1. aqueous cleavage of the Si-N bond of Si(NH2)2F-NHSiH3 (a cluster model of silicon nitride) by water (helped by acetic acid), 3 further explicit waters, etchant at 1 mol/L, associative path: PBE0-D3(BJ)/SMD//B3LYP-D4 (remark: this method missed its lab check) Gibbs energy of the reactant complex relative to the separated reactants (25 °C) 9.5 kJ/mol, Gibbs energy of the first transition state relative to the separated reactants (Si-O forms, 25 °C) 29.0 kJ/mol, Gibbs energy of the first intermediate relative to the separated reactants (adduct, 25 °C) -3.9 kJ/mol, Gibbs energy of the second intermediate relative to the separated reactants (adduct, 25 °C) -27.7 kJ/mol, Gibbs energy of the third transition state relative to the separated reactants (H transfer, 25 °C) -11.0 kJ/mol, Gibbs energy of the third intermediate relative to the separated reactants (adduct, 25 °C) -25.9 kJ/mol
2. aqueous cleavage of the Si-O bond of Si(OH)2-O in the ring Si(OH)2O(Si(OH)2O)2 (a cluster model of strained SiO2) by water (helped by H3PO4), 3 further explicit waters, etchant at 1 mol/L, associative path: r2SCAN-D4/SMD//B3LYP-D4 (remark: this method missed its lab check) Gibbs energy of the reactant complex relative to the separated reactants (25 °C) -0.3 kJ/mol, Gibbs energy of the first transition state relative to the separated reactants (Si-O forms, 25 °C) 30.4 kJ/mol, Gibbs energy of the intermediate relative to the separated reactants (adduct, 25 °C) 28.4 kJ/mol, Gibbs energy of the second transition state relative to the separated reactants (Si-O breaks and 3 H transfers, 25 °C) 55.4 kJ/mol, Gibbs energy of the product complex relative to the separated reactants (25 °C) 12.0 kJ/mol
3. aqueous-phase scission of the silicon–oxygen bond in Si(OSiH3)F2-OSiH3 (a molecular model for SiO2) by the NH2O⁻ ion, 3 further explicit waters, etchant at 1 mol/L, associative path: ωB97M-V/C-PCM//B3LYP-D4 (remark: this method missed its lab check) Gibbs energy of the reactant complex relative to the separated reactants (25 °C) 19.9 kJ/mol, Gibbs energy of the first transition state relative to the separated reactants (Si-O forms and H transfer, 25 °C) 24.0 kJ/mol, Gibbs energy of the first intermediate relative to the separated reactants (adduct, 25 °C) -70.5 kJ/mol, Gibbs energy of the second transition state relative to the separated reactants (Si-O forms, 25 °C) -16.7 kJ/mol, Gibbs energy of the second intermediate relative to the separated reactants (adduct, 25 °C) -43.8 kJ/mol, Gibbs energy of the third transition state relative to the separated reactants (Si-O breaks, 25 °C) 5.4 kJ/mol
4. aqueous-phase scission of the germanium–silicon bond in GeF3-SiH3 (a molecular model for SiGe) by the OH⁻ ion, 3 further explicit waters, etchant at 1 mol/L, associative path: ωB97M-V/C-PCM//B3LYP-D4 (remark: this method missed its lab check) Gibbs energy of the reactant complex relative to the separated reactants (25 °C) 41.3 kJ/mol, Gibbs energy of the intermediate relative to the separated reactants (adduct, 25 °C) -77.7 kJ/mol, Gibbs energy of the second transition state relative to the separated reactants (Ge-O forms, Ge-Si breaks and H transfer, 25 °C) 70.8 kJ/mol, Gibbs energy of the product complex relative to the separated reactants (25 °C) -107.0 kJ/mol
5. Si–C bond cleavage by H3PO4 in the low-k organosilicate cluster model Si(OSiH3)3-CH3 in aqueous solution, 3 further explicit waters, etchant at 1 mol/L, direct path with no adduct: ωB97M-V/C-PCM//B3LYP-D4 (remark: this method missed its lab check) Gibbs energy of the reactant complex relative to the separated reactants (25 °C) 32.7 kJ/mol, Gibbs energy of the transition state relative to the separated reactants (Si-O forms, Si-C breaks and 2 H transfers, 25 °C) 193.4 kJ/mol, Gibbs energy of the product complex relative to the separated reactants (25 °C) -67.2 kJ/mol
6. aqueous-phase scission of the silicon–oxygen bond in Si(OSiH3)2(OH)-OSiH3 (a molecular model for SiO2) by the OH⁻ ion, 3 further explicit waters, etchant at 1 mol/L, associative path: LC-ωPBE-D3(BJ)/SMD//B3LYP-D4 (remark: this method missed its lab check) Gibbs energy of the reactant complex relative to the separated reactants (25 °C) -19.7 kJ/mol, Gibbs energy of the first transition state relative to the separated reactants (Si-O forms and 2 H transfers, 25 °C) 54.1 kJ/mol, Gibbs energy of the intermediate relative to the separated reactants (adduct, 25 °C) 4.1 kJ/mol, Gibbs energy of the second transition state relative to the separated reactants (Si-O breaks, 25 °C) 35.1 kJ/mol, Gibbs energy of the product complex relative to the separated reactants (25 °C) -5.8 kJ/mol
7. the aqueous cleavage of the Si-C bond of Si(CH3)2(OH)-CH3 (a cluster model of a low-k organosilicate) by F⁻, 3 further explicit waters, etchant at 1 mol/L, direct path with no adduct: PBE0-D3(BJ)/SMD//B3LYP-D4 (remark: this method missed its lab check) Gibbs energy of the reactant complex relative to the separated reactants (25 °C) 24.4 kJ/mol, Gibbs energy of the transition state relative to the separated reactants (Si-F forms, Si-C breaks and H transfer, 25 °C) 172.8 kJ/mol, Gibbs energy of the product complex relative to the separated reactants (25 °C) -53.2 kJ/mol
8. acid hydrolysis of the Si–F bond in SiH(SiH3)2–F (a cluster model of halogen-etched silicon) by H3O⁺ in aqueous solution, 3 further explicit waters, etchant at 1 mol/L, associative path: PBE0-D3(BJ)/SMD//B3LYP-D4 (remark: this method missed its lab check; probably too high, as the hydronium must stay beside the bond) Gibbs energy of the reactant complex relative to the separated reactants (25 °C) 31.3 kJ/mol, Gibbs energy of the intermediate relative to the separated reactants (adduct, 25 °C) 62.8 kJ/mol, Gibbs energy of the second transition state relative to the separated reactants (Si-F breaks and 2 H transfers, 25 °C) 87.0 kJ/mol, Gibbs energy of the product complex relative to the separated reactants (25 °C) 55.7 kJ/mol
9. aqueous cleavage of the Si-O bond of Si(OSiH3)2(SiH3)-OSiH3 (a cluster model of silicon's native oxide) by HF2⁻, 3 further explicit waters, etchant at 1 mol/L, associative path: r2SCAN-D4/SMD//B3LYP-D4 (remark: this method missed its lab check) Gibbs energy of the reactant complex relative to the separated reactants (25 °C) 31.8 kJ/mol, Gibbs energy of the first transition state relative to the separated reactants (Si-F forms, 25 °C) 41.0 kJ/mol, Gibbs energy of the intermediate relative to the separated reactants (adduct, 25 °C) 33.5 kJ/mol, Gibbs energy of the second transition state relative to the separated reactants (Si-O breaks and H transfer, 25 °C) 51.6 kJ/mol, Gibbs energy of the product complex relative to the separated reactants (25 °C) 6.4 kJ/mol
10. the aqueous cleavage of the Hf-N bond of Hf(OH)3-NH2 (a cluster model of the oxidised surface of a nitride of Hf) by water, 3 further explicit waters, in pure water, hydrolysis: ωB97M-V/SMD//B3LYP-D4 (remark: this method missed its lab check; includes the metal's uptake of water; the metal may hold too few waters) Gibbs energy of the reactant complex relative to the separated reactants (25 °C) -132.1 kJ/mol, Gibbs energy of the transition state relative to the separated reactants (Hf-N breaks, 25 °C) -76.6 kJ/mol, Gibbs energy of the product complex relative to the separated reactants (25 °C) -117.6 kJ/mol
11. aqueous-phase HF2⁻ attack cleaving the Hf–N linkage of the Hf(OH)3-NH2 cluster representing an oxidized hafnium nitride surface, 3 further explicit waters, etchant at 1 mol/L, a path on which the metal first binds the new group: LC-ωPBE-D3(BJ)/SMD//B3LYP-D4 (remark: this method missed its lab check; includes the metal's uptake of water; the metal may hold too few waters) Gibbs energy of the reactant complex relative to the separated reactants (25 °C) -120.2 kJ/mol, Gibbs energy of the first transition state relative to the separated reactants (Hf-F forms, 25 °C) -83.8 kJ/mol, Gibbs energy of the first intermediate relative to the separated reactants (with the bond whole and a new group other than water on the metal, 25 °C) -159.0 kJ/mol, Gibbs energy of the second transition state relative to the separated reactants (Hf-F forms, 25 °C) -109.9 kJ/mol, Gibbs energy of the second intermediate relative to the separated reactants (with the bond whole and a new group other than water on the metal, 25 °C) -188.4 kJ/mol, Gibbs energy of the third transition state relative to the separated reactants (Hf-N breaks, 25 °C) -132.5 kJ/mol
12. the aqueous cleavage of the Si-Si bond of Si(BH3⁻)(SiH3)(OH)-SiH3 (a cluster model of silicon with boron) by HF2⁻, 3 further explicit waters, etchant at 1 mol/L, direct path with no adduct: LC-ωPBE-D3(BJ)/SMD//B3LYP-D4 (remark: this method missed its lab check; continuum solvation is poor at so high a charge) Gibbs energy of the reactant complex relative to the separated reactants (25 °C) 25.6 kJ/mol, Gibbs energy of the first transition state relative to the separated reactants (Si-F forms and Si-Si breaks, 25 °C) 108.9 kJ/mol, Gibbs energy of the intermediate relative to the separated reactants (with the bond broken and a new group on the center, 25 °C) 79.8 kJ/mol, Gibbs energy of the second transition state relative to the separated reactants (3 H transfers, 25 °C) 79.8 kJ/mol, Gibbs energy of the product complex relative to the separated reactants (25 °C) -60.9 kJ/mol
13. F⁻ attack in aqueous solution that breaks the Si–Si bond of Si(OH)F-Si on a (100)-type edge of a ten-atom silicon cage passivated with hydrogen, 3 further explicit waters, etchant at 1 mol/L, associative path: ωB97M-V/C-PCM//B3LYP-D4 (remark: this method missed its lab check) Gibbs energy of the reactant complex relative to the separated reactants (25 °C) 16.5 kJ/mol, Gibbs energy of the first intermediate relative to the separated reactants (adduct, 25 °C) -2.5 kJ/mol, Gibbs energy of the second intermediate relative to the separated reactants (with the bond broken and a new group on the center, 25 °C) 6.3 kJ/mol, Gibbs energy of the third transition state relative to the separated reactants (H transfer, 25 °C) 14.4 kJ/mol, Gibbs energy of the product complex relative to the separated reactants (25 °C) -105.5 kJ/mol
14. reaction in water of the NH2O⁻ anion with the silicon nitride model compound Si(NHSiH3)3-NH2 to break the Si–N bond, 3 further explicit waters, etchant at 1 mol/L, associative path: ωB97M-V/SMD//B3LYP-D4 (remark: this method missed its lab check) Gibbs energy of the reactant complex relative to the separated reactants (25 °C) 19.1 kJ/mol, Gibbs energy of the first transition state relative to the separated reactants (Si-O forms, 25 °C) 55.2 kJ/mol, Gibbs energy of the first intermediate relative to the separated reactants (adduct, 25 °C) 40.4 kJ/mol, Gibbs energy of the second transition state relative to the separated reactants (H transfer, 25 °C) 46.7 kJ/mol, Gibbs energy of the second intermediate relative to the separated reactants (adduct, 25 °C) 38.1 kJ/mol, Gibbs energy of the third transition state relative to the separated reactants (Si-O forms, 25 °C) 65.0 kJ/mol
15. H3O⁺-promoted hydrolysis of the Si–N bond of the Si3N4 model cluster Si(NH2)2F-NHSiH3 in water, 2 further explicit waters, etchant at 1 mol/L, associative path: ωB97M-V/SMD//B3LYP-D4 (remark: this method missed its lab check) Gibbs energy of the reactant complex relative to the separated reactants (25 °C) -15.4 kJ/mol, Gibbs energy of the first transition state relative to the separated reactants (Si-O forms, 25 °C) -6.8 kJ/mol, Gibbs energy of the first intermediate relative to the separated reactants (adduct, 25 °C) -22.4 kJ/mol, Gibbs energy of the second transition state relative to the separated reactants (3 H transfers, 25 °C) -11.4 kJ/mol, Gibbs energy of the second intermediate relative to the separated reactants (adduct, 25 °C) -81.3 kJ/mol, Gibbs energy of the third transition state relative to the separated reactants (Si-O forms, 25 °C) -58.9 kJ/mol
16. Si–Cl bond cleavage by OH⁻ in aqueous solution in the Si(OSiH3)3-Cl cluster model of SiO2 with residual Cl, 3 further explicit waters, etchant at 1 mol/L, direct path with no adduct: LC-ωPBE-D3(BJ)/SMD//B3LYP-D4 (remark: this method missed its lab check) Gibbs energy of the reactant complex relative to the separated reactants (25 °C) 41.7 kJ/mol, Gibbs energy of the transition state relative to the separated reactants (Si-O forms and Si-Cl breaks, 25 °C) 52.7 kJ/mol, Gibbs energy of the product complex relative to the separated reactants (25 °C) -92.9 kJ/mol
17. cleavage of the Si–O bond in Si(OSiH3)2(CH3)-OSiH3, a molecular model of low-k organosilicate glass, by the OH⁻ ion in water, 3 further explicit waters, etchant at 1 mol/L, associative path: PBE0-D3(BJ)/SMD//B3LYP-D4 (remark: this method missed its lab check) Gibbs energy of the reactant complex relative to the separated reactants (25 °C) 44.7 kJ/mol, Gibbs energy of the first transition state relative to the separated reactants (Si-O forms, 25 °C) 65.1 kJ/mol, Gibbs energy of the intermediate relative to the separated reactants (adduct, 25 °C) 33.5 kJ/mol, Gibbs energy of the second transition state relative to the separated reactants (Si-O breaks, 25 °C) 48.4 kJ/mol, Gibbs energy of the product complex relative to the separated reactants (25 °C) -4.1 kJ/mol
18. aqueous-phase scission of the silicon–oxygen bond in Si(OH)F2-OSiH3 (a molecular model for SiO2) by the HF2⁻ ion, 6 further explicit waters, etchant at 1 mol/L, associative path: LC-ωPBE-D3(BJ)/SMD//B3LYP-D4 (remark: this method missed its lab check) Gibbs energy of the reactant complex relative to the separated reactants (25 °C) 13.8 kJ/mol, Gibbs energy of the first transition state relative to the separated reactants (Si-F forms, 25 °C) 26.3 kJ/mol, Gibbs energy of the first intermediate relative to the separated reactants (adduct, 25 °C) 2.4 kJ/mol, Gibbs energy of the second transition state relative to the separated reactants (Si-F forms and H transfer, 25 °C) 33.4 kJ/mol, Gibbs energy of the second intermediate relative to the separated reactants (adduct, 25 °C) -0.8 kJ/mol, Gibbs energy of the third intermediate relative to the separated reactants (adduct, 25 °C) -0.6 kJ/mol
19. aqueous reaction of water with the B2O3 model cluster B(OH)2-OB(OH)2 that breaks the B–O bond, 3 further explicit waters, in pure water, associative path: r2SCAN-D4/SMD//B3LYP-D4 (remark: this method missed its lab check) Gibbs energy of the reactant complex relative to the separated reactants (25 °C) 4.8 kJ/mol, Gibbs energy of the first transition state relative to the separated reactants (B-O forms, 25 °C) 36.3 kJ/mol, Gibbs energy of the first intermediate relative to the separated reactants (adduct, 25 °C) 26.8 kJ/mol, Gibbs energy of the second intermediate relative to the separated reactants (adduct, 25 °C) 34.3 kJ/mol, Gibbs energy of the third intermediate relative to the separated reactants (adduct, 25 °C) 41.3 kJ/mol, Gibbs energy of the fourth transition state relative to the separated reactants (B-O breaks, 25 °C) 43.7 kJ/mol
20. Si(SiH3)(OH)2-SiH3 + OH⁻ + N(CH3)4⁺ (aqueous Si–Si cleavage, Si cluster model), 3 further explicit waters, etchant at 1 mol/L, its parts already together, associative path: ωB97M-V/SMD//B3LYP-D4 (remark: this method missed its lab check) Gibbs energy of the reactant complex relative to the separated reactants (25 °C) -26.3 kJ/mol, Gibbs energy of the first transition state relative to the separated reactants (Si-O forms, 25 °C) 26.5 kJ/mol, Gibbs energy of the first intermediate relative to the separated reactants (adduct, 25 °C) 4.5 kJ/mol, Gibbs energy of the second intermediate relative to the separated reactants (with the bond broken and a new group on the center, 25 °C) -28.0 kJ/mol, Gibbs energy of the third transition state relative to the separated reactants (H transfer, 25 °C) -25.5 kJ/mol, Gibbs energy of the product complex relative to the separated reactants (25 °C) -131.9 kJ/mol
21. aqueous oxidation of the Si-H bond of SiH(SiH3)2-H (a cluster model of silicon) by H2O2 with F⁻, 3 further explicit waters, etchant at 1 mol/L, its parts already together, multistep oxidation: DLPNO-CCSD(T)/CBS//B3LYP-D4 plus ωB97M-V/SMD solvation (remark: this method missed its lab check) Gibbs energy of the reactant complex relative to the separated reactants (25 °C) 24.5 kJ/mol, Gibbs energy of the first transition state relative to the separated reactants (Si-F forms, 25 °C) 70.7 kJ/mol, Gibbs energy of the intermediate relative to the separated reactants (adduct, 25 °C) 61.2 kJ/mol, Gibbs energy of the second transition state relative to the separated reactants (H-O forms, Si-H breaks, O-O breaks and H transfer, 25 °C) 120.1 kJ/mol, Gibbs energy of the product complex relative to the separated reactants (25 °C) -395.9 kJ/mol
22. aqueous cleavage of the Si-O bond of SiH2(SiH3)-OH (a cluster model of silicon) by HF with H3O⁺, 3 further explicit waters, etchant at 1 mol/L, its parts already together, associative path: r2SCAN-D4/SMD//B3LYP-D4 (remark: this method missed its lab check) Gibbs energy of the reactant complex relative to the separated reactants (25 °C) 24.9 kJ/mol, Gibbs energy of the first transition state relative to the separated reactants (Si-F forms and 2 H transfers, 25 °C) 44.5 kJ/mol, Gibbs energy of the intermediate relative to the separated reactants (adduct, 25 °C) 18.6 kJ/mol, Gibbs energy of the product complex relative to the separated reactants (25 °C) 7.5 kJ/mol
23. cleavage of the Si–C bond in Si(OSiH3)(OH)2-CH3, a molecular model of low-k organosilicate glass, by the OH⁻ ion in water, 3 further explicit waters, etchant at 1 mol/L, associative path: LC-ωPBE-D3(BJ)/SMD//B3LYP-D4 (remark: this method missed its lab check) Gibbs energy of the reactant complex relative to the separated reactants (25 °C) -0.7 kJ/mol, Gibbs energy of the first transition state relative to the separated reactants (Si-O forms and H transfer, 25 °C) 62.9 kJ/mol, Gibbs energy of the intermediate relative to the separated reactants (adduct, 25 °C) 35.1 kJ/mol, Gibbs energy of the second transition state relative to the separated reactants (Si-C breaks and H transfer, 25 °C) 137.8 kJ/mol, Gibbs energy of the product complex relative to the separated reactants (25 °C) -94.2 kJ/mol
24. Si–Br bond cleavage in SiH3-Br by F⁻ in aqueous solution, 3 further explicit waters, etchant at 1 mol/L, associative path: ωB97M-V/C-PCM//B3LYP-D4 (remark: this method missed its lab check) Gibbs energy of the reactant complex relative to the separated reactants (25 °C) 33.8 kJ/mol, Gibbs energy of the intermediate relative to the separated reactants (adduct, 25 °C) -55.6 kJ/mol, Gibbs energy of the product complex relative to the separated reactants (25 °C) -70.6 kJ/mol